Simulation summary

We ran PET-OMAD-S (machine-learned potential) on Ti₃MoRu₂ (space group Cmmm, no. 65) (remark: without LO-TO splitting) and found that its highest zone-center phonon is 282 cm⁻¹.
We ran PET-OMat-S (machine-learned potential) on TaIrAl (space group Imma, no. 74) (remark: without LO-TO splitting) and found that its highest zone-center phonon is 521 cm⁻¹.
We ran r2SCAN on K₃RbGe₂As₄ (space group Cm, no. 8) (uniaxial ε_[100] = +2%, ε_⊥ = 0) (remark: without LO-TO splitting) and found that its highest zone-center phonon is 269 cm⁻¹.
We ran r²SCAN+D3(BJ) on Mg₂SnSiN₄ (space group I4̄2m, no. 121) (uniaxial ε_[100] = -4.5%, ε_⊥ = 0) (remark: without LO-TO splitting) and found that its highest zone-center phonon is 846 cm⁻¹.